| Compound | Case | Functional | Remark | Initial-state contribution to the In 1s binding energy shift from the average over In atoms in the defect-free film [eV] | Change in the atom's initial-state In 1s binding energy on introducing the defect [eV] |
|---|---|---|---|---|---|
| underdense amorphous InGaZnO4 of density 5.53 g/cm³ | In atom (bonded to 6 O; 2.79 Å from the defect) at interstitial H (charge +1; as a hydroxyl; nearest metals Zn at 2.5 Å, Ga at 2.7 Å, In at 2.8 Å, Zn at 2.9 Å and Zn at 3.0 Å) | DFT (r2SCAN) | not checked against measurements; a learned potential made the glass; without the cell's charged background, about 0.2 eV higher per unit of positive charge; with the core hole its sign may differ | 0.86 | 0.39 |